First-principles data

Within r2SCAN meta-GGA, an O vacancy filled by one H in amorphous In-Ga-Sn oxide, In:Ga:Sn atomic ratio 4:1:1 (mean over sites) (remark: a learned potential made the glass; not checked against measurements; the RPA puts such levels lower in energy; some of its traps are shallow in r2SCAN, and may ionise in a larger cell; leaves out sites that trap nothing; at some sites another trap is over 1 eV lower) is found to have a trap depth E_c − E_t (-/+) of -1.06 eV and a +1/-1 defect level depth below the conduction band edge (positive = below E_C), after any hop to a lower-energy site in each charge state of -1.25 eV. Within HSE06 hybrid DFT, interstitial O in amorphous In-Ga-Zn-O with an In:Ga:Zn atomic ratio of 2:1:2 (at a site where it rests at charge 0 as a peroxide ion, with O bonded to Ga at 2.12 Å, In at 2.23 Å, and O bonded to Ga at 1.94 Å, Zn at 1.97 Å) (remark: a learned potential made the glass; not checked against measurements, and a related check on crystals missed; the RPA puts such levels lower in energy; one site in one model) is found to have a trap depth E_c − E_t (2-/0) of 0.96 eV.